1. tetragonal Ba2PdAu3Sn4 in P-4m2: r²SCAN unscreened plasma energy of free electrons 4.59 eV, least unscreened plasma energy over polarisations 3.22 eV, lowest plasmon 11.23 eV, plasmonic quality −ε1/ε2 at 633 nm 0.34, sunlight absorbed by an opaque piece 40 %, daylight through a 10 nm film 35 %